DFT results

We ran B2GP-PLYP-D3(BJ)//ωB97X-D3(BJ) on Ni⁺ formation with allyl radical loss by electron impact in the gas phase (e + Ni(C3H5) → Ni⁺ + C3H5 + 2e) (remark: not checked against measurements) and found that its thermochemical onset at 0 K is 9.56 eV.
When the reaction AlHF2* → AlF2* + H* on Mo(110) is calculated with rev-vdW-DF2 (remark: this method missed its lab check), the transition-state energy referenced to the vapour-phase reactant is -2.41 eV.
When the gas-phase dissociation TeF3⁺ → TeF2 + F⁺ is calculated with ωB97M-V//ωB97X-D3(BJ) (remark: not checked against measurements), the E_diss at 0 K is 12.16 eV.
We ran RPBE on AuCu3-type YIn3 (Pm-3m) (remark: not checked against measurements) and found that its ρλ at constant λ is 11.7 ×10⁻¹⁶ Ω m².
When a C atom (in C8H13Pt; bonded to H, 2 C and Pt; one of 4 alike) of the adsorbed product of the step Pt(MeCp)Me3 → Pt(MeCp)Me2* + Me* on Ru(0001), with a quarter layer of O in hcp hollows (2×2) (coverage 0.99 per nm²) is calculated with r2SCAN ΔSCF on r2SCAN+rVV10 geometries (remark: its lab check passed, but had no case like this; the product may have lower forms), the C 1s binding energy (referenced to the Fermi level, calibrated to one measured line) is 284.41 eV.
We ran LAK on r2SCAN geometries on an O atom (bonded to 2 In, 1 Ga and 1 Zn; 3.35 Å from the defect) at interstitial H (charge -1; as a hydroxyl; nearest metals Zn at 2.6 Å, Ga at 2.6 Å, Ga at 2.7 Å, In at 3.3 Å and In at 3.3 Å) in amorphous multicomponent oxide with In, Ga and Zn cations in a mole ratio of 1:3:2 (remark: such values missed their lab check; a learned potential made the glass; metals trap two of the electrons, and in HSE06 such forms are almost never as stable as charge +1) and found that its ¹⁷O C_Q is 3.88 MHz.
We ran transition-state theory on optB88-vdW//r2SCAN+rVV10 on the reaction O-H* + Si2H6 → O-SiH3* + SiH4 on amorphous Al2O3 with 7.2 OH per 100 Å² of surface (surface cell area 1.11 nm², p = 10 Pa) (remark: not checked against measurements; one patch of a glass that a learned potential made; other bonds change too; the slab has a lower form) and found that its Ea,des of the gaseous product at 250 °C (Arrhenius) is 0.23 eV and its log10 of the first-order rate constant for desorption of the gaseous product in s⁻¹ at 250 °C is 11.4.
When zinc on the silicon site in 4H-SiC (P63mc) (4H, charge state -1, S = 1/2, hexagonal Si site, approximately Cs symmetry) is calculated with DD-PBE0 on HSE06 geometries, the total spin population on the C atoms is 0.87 electrons, the total spin population on the Si atoms is 0.05 electrons and the total spin population on the Zn atoms is 0.08 electrons.
When pristine AlN(10-10) after adsorption of 9.7 HCl/nm² (surface unit cell of 0.93 nm²) is calculated with RPBE//r2SCAN+rVV10 (remark: a rebuilt layer, which a real surface needn't reach), the vacuum-level shift ΔE_vac from the unmodified surface, with the slab-interior potential as reference is 2.65 eV.
We ran PBEsol on diffusion of the Co_Au-Vac_Au complex in Au (path: the lowest for long-range travel) (remark: a rival form or path lies close; this method missed its lab check) and found that its activation volume for migration (positive when the barrier increases with pressure) is 3.8 Å^3, its strain derivative of the migration barrier for biaxial strain in the (111) plane (tensile positive), minimum over orientations is -37 meV/%, its strain derivative of the migration barrier for biaxial strain in the (111) plane (tensile positive), maximum over orientations is -15 meV/%, its minimum strain derivative of the migration barrier over orientations, uniaxial stress along [100] (tensile strain positive) is -50 meV/% and its highest change in migration barrier per unit tensile strain over all orientations, uniaxial stress along [100] is 20 meV/%.
We ran r2SCAN + transition-state theory on an interstitial H2 molecule in amorphous Ga-Zn oxide (Ga:Zn = 2:1) (mean over sites beside voids) (remark: a learned potential made the glass; not checked against measurements) and found that its log10 rate constant (s⁻¹) for the lowest-barrier conversion of H2 into one metal-bound H and a hydroxyl, q = 0, T = 100 °C is 2.6, its log10 rate constant (s⁻¹) for the lowest-barrier conversion of H2 into one metal-bound H and a hydroxyl, q = 0, T = 250 °C is 5.2 and its log10 rate constant (s⁻¹) for the lowest-barrier conversion of H2 into one metal-bound H and a hydroxyl, q = 0, T = 400 °C is 6.6.
We ran r2SCAN+rVV10 on an unsupported (011) nanosheet comprising 4 cationic layers of orthorhombic Pca21-HfO2 (polar c axis, 37 Å² surface cell with 3 H2O adsorbed per face and 1 H⁺ moved from the P+ face to the P− face) (remark: not checked against measurements) and found that its mean bond length in cation plane 1 from the P+ surface is 2.105 Å, its mean bond length in cation plane 2 from the P+ surface is 2.142 Å, its mean bond length in cation plane 3 from the P+ surface is 2.129 Å and its mean bond length in cation plane 4 from the P+ surface is 2.110 Å.
We ran PBEsol on rescaled r2SCAN geometries on interstitial H in Mo2C (Pbcn) (most stable site, H next to 6 Mo and 2 C, H taken from H2 gas) (remark: not checked against measurements) and found that its heat of solution without zero-point correction is -0.04 eV and its E_sol incl. r2SCAN ZPE is -0.03 eV.
When gaseous BaH (name: barium monohydride) is calculated with ωB97M-V without VV10//ωB97X-D3(BJ), the electric dipole moment is 3.32 D.
When an O atom (bonded to 1 Ga and 3 Zn at 1.88 to 2.20 Å) in amorphous multicomponent oxide with In, Ga and Zn cations in a mole ratio of 2:1:1 (non-defective cell, melt-quench realization 4) is calculated with HSE06 on r2SCAN geometries (remark: such values missed their lab check; a learned potential made the glass), the ¹⁷O C_Q is 3.60 MHz.
We ran HSE06 on missing oxygen atom in an amorphous InGaZnO4 network quenched at 270 K/ps (average of 3 O sites with 2 In, 1 Ga and 1 Zn as nearest neighbors) (remark: a learned potential made the glass; probably too shallow; leaves out levels buried in the valence band; some of its traps are shallow in r2SCAN, and may ionise in a larger cell) and found that its filled Kohn-Sham defect level relative to the conduction band minimum, charge 0 is -1.14 eV.
When an undercoordinated Si atom (two bonds to O, one to Si, one dangling) near the boundary between SiO2 and the (110) surface of Si0.75Ge0.25 strained to a Si substrate (1.4 Å into the a-SiO2 from interface 1) is calculated with r2SCAN (remark: one site in one model; the same calculation in HSE06 missed its lab check), the +1/0 CTL relative to the Si0.75Ge0.25 VBM is 0.05 eV.
We ran PBEsol ΔSCF on r2SCAN+rVV10 geometries on a Br atom (bonded to Al and 2 Ni of the surface; one of 2 alike) of reacted Br2 (split into 2 × Br (on Al and Ni)) on clean NiAl(110) surface (θ = 1.08 nm⁻²) (remark: not checked against measurements; other products may be lower) and found that its Br 3d5/2 core-level shift (CLS) in binding energy from Br bonded to Br in the free Br2 molecule, after addition of the adsorbate-free work function is -3.32 eV.
When a free-standing 1.24 nm thick (100) film of CoSi2 (Fm-3m) (9 atomic layers, both faces Si-terminated, with 7.1 N atoms/nm² adsorbed in an ordered layer on the top face) is calculated with PBEsol on rescaled r2SCAN geometries, the electronic density of states D(EF) per atom of the conducting material is 0.268 states/(eV atom).
When gaseous SiF2(NCO)⁺ (singlet, cation of: difluoro(isocyanato)silicon) is calculated with ωB97X-D3(BJ), the Hirshfeld charge q(Si) is 1.02 e, the charge on each fluorine atom by Hirshfeld partitioning is -0.08 e and the Hirshfeld charge on the isocyanato ligand is 0.13 e.
We ran rev-vdW-DF2 on the surface step Ni(CH2CHCH2)2* + H* ⟶ Ni(CH2CHCH2)* + CH3CHCH2* on NiSi2(111) terminated by Si (remark: this method missed its lab check; the saddle is only one stage's, and another may be higher; DFT didn't follow the whole path) and found that its Ea relative to separately adsorbed reactants is 0.65 eV.
We ran r2SCAN on Mo-site Zn at the symmetric tilt grain boundary with (112) boundary plane and [1-10] tilt axis in C11b MoSi2 (areal solute density 1/0.82 nm⁻²) (remark: not checked against measurements) and found that its solute segregation energy to the energetically preferred site from a substitutional site in bulk MoSi2 (negative if bound) is -1.08 eV.
We ran rev-vdW-DF2 on CHCOH on Rh(111) and found that its ΔE_ZPE upon adsorption is 0.08 eV, its q_Bader(ads) is -0.21 e, its work function shift on adsorption at 1 adsorbate per 1.01 nm² is -0.24 eV and its ω_max of the adsorbate (harmonic) is 3544 1/cm.
We ran ωB97M-V//ωB97X-D3(BJ) on the gas-phase dissociative ionization e⁻ + SrMe2 → SrMe + CH3⁺ + 2 e⁻ (remark: not checked against measurements) and found that its thermochemical onset at 0 K is 11.84 eV.
We ran r2SCAN+rVV10 on Ti/1H-MoTe2 free-standing monolayer with one Te2 double vacancy, both Te atoms of a column removed (one Ti atom) (transition state for permeation through the layer) and found that its out-of-plane distance from the centre plane of the sheet is 1.52 Å, its QB(Ti) is 1.17 e, its Hirshfeld spin moment of Ti is 0.22 μ_B, its total spin magnetic moment is 2 μ_B, its nearest-neighbor Ti–Mo distance is 2.40 Å and its nearest-neighbor Ti–Te distance is 2.69 Å.
When Br-atom loss on electron ionization of gaseous RhBr4 (products: RhBr3⁺ + Br + 2 e⁻) is calculated with CCSD(T)//ωB97X-D3(BJ) (remark: not checked against measurements; a ground state's spin is unsure), the thermochemical onset at 0 K is 11.04 eV.
We ran LDA on monoclinic P21/c ZrO2 with 12.5% cation-site Gd doping and 3.12% of O sites vacant for charge compensation (lattice-matched to the polar phase's (111) plane under +2% biaxial strain, own minimum-energy orientation, cation disorder from a single Zr28Gd4O62 SQS) (remark: not checked against measurements) and found that its εr^S (static, mean) is 20.3, its zero-frequency out-of-plane permittivity, strain-clamped, with long axis roughly 55° and twofold axis roughly 55° from the film normal and the normal in the obtuse monoclinic angle is 20.5, its average high-frequency dielectric constant ε∞ is 5.28, its lowest principal clamped static permittivity ε^S is 17.9, its intermediate principal value of the clamped static dielectric tensor is 20.9 and its highest principal static relative permittivity at constant strain is 22.2.
When a surface O atom (bonded to Ir, and to C of the adsorbate; 0.8 Å above the adsorbate-free surface's top heavy atom) beside reacted acetic acid (split into C2H3O (on Ir and O) and OH (on Ir)) on Ir(111)-(2×2) with 0.25 ML of O in fcc sites (θ = 0.98 nm⁻²) is calculated with r2SCAN+rVV10 (remark: other products may be lower), the interatomic distance between bonded O and Ir atoms is 2.07 Å and the r(O_surf–C_ads) is 1.27 Å.
When the initial uptake of bis(ethylbenzene)molybdenum after the inhibitor butanal (100 Pa; a full layer wherever it stays) on bare Mo(110) versus amorphous SiO2 with 4.1 OH per nm² (precursor at 10 Pa) is calculated with transition-state theory on rev-vdW-DF2//r2SCAN+rVV10 (no better than guessing on published processes) (remark: this method missed its lab check on sticking probabilities; first steps on ideal surfaces, not a film's selectivity; one patch of a glass that a learned potential made; the limits are for a further step that takes 1 s or no time; the slab has a lower form; this approach missed its lab check on selectivity; uptake on Mo(110) may be too high; uptake on SiO2 is rough), the lower bound on log10 of the ratio of uptake rates, Mo(110) to SiO2, at 150 °C is -27.7, the lower bound on log10 of the ratio of uptake rates, Mo(110) to SiO2, at 250 °C is -22.4, the lower bound on log10 of the ratio of uptake rates, Mo(110) to SiO2, at 350 °C is -18.9, the upper limit of log10 of the uptake rate on Mo(110) over that on SiO2 at 150 °C is -25.3, the upper limit of log10 of the uptake rate on Mo(110) over that on SiO2 at 250 °C is -17.9 and the upper limit of log10 of the uptake rate on Mo(110) over that on SiO2 at 350 °C is -12.8.
We ran ωB97X-D3(BJ) on gaseous Sn(iPr)(NMe2)⁺ (doublet, cation of: (dimethylamido)(isopropyl)tin) and found that its Hirshfeld charge q(Sn) is 0.62 e, its isopropyl Hirshfeld charge is 0.32 e, its Hirshfeld group charge q(NMe₂) is 0.05 e, its Sn Hirshfeld spin population is 0.38, its Hirshfeld spin population on the isopropyl ligand is 0.61 and its Hirshfeld ρ_spin(NMe₂) is 0.01.
When m-ZrO2 (space group P21/c) with substitutional Al at 6.25% and Sc at 6.25% of cation sites plus charge-compensating vacancies at 3.12% of O sites (stress-free, Zr28Al2Sc2O62 SQS supercell, one configuration) is calculated with HSE06, the εr^S (static, mean) is 22.9, the lowest principal clamped static permittivity ε^S is 17.1, the intermediate principal value of the clamped static dielectric tensor is 20.1 and the highest principal static relative permittivity at constant strain is 31.4.
When the gas-phase reaction Sn(OMe)2 → SnH(OMe) + HCHO is calculated with CCSD(T)//PBE0-D3(BJ) (remark: not checked against measurements; the saddle lies below the separated products), the enthalpy of activation, ΔH‡, at T = 298 K for one step is 145.6 kJ mol⁻¹.